hexagonal Mo<sub>3</sub>Co<sub>2</sub>Ni [P-6m2, no. 187], at the lattice parameters of Mo<sub>3</sub>Ru<sub>2</sub>Ni by DFT (r2SCAN) → density of states within about 0.2 eV of the Fermi energy 1.060 states/eV per atom, spin polarisation of the electronic states near the Fermi level -10.70 %, maximum atom-resolved spin moment 1.527 μB
Sn2TaSe4Te2 [C2/m], -1% biaxial strain in the (001) plane by rVV10 → density of states within about 0.2 eV of the Fermi energy 0.503 states/eV per atom, strain-induced change in total energy 0.904 meV per atom, ⟨σ<sub>∥</sub>⟩ (tension positive) -0.522 GPa
tetragonal ordered Sn<sub>0.5</sub>Ge<sub>0.5</sub>P [I-42d, no. 122] by DFT-PBEsol → density of states within about 0.2 eV of the Fermi energy 0.287 states/eV per atom
SnMoS4 [Cm], +1.5% biaxial strain in the (100) plane by rVV10 → density of states within about 0.2 eV of the Fermi energy 0.349 states/eV per atom, strain-induced change in total energy 3.161 meV per atom, ⟨σ<sub>∥</sub>⟩ (tension positive) 1.588 GPa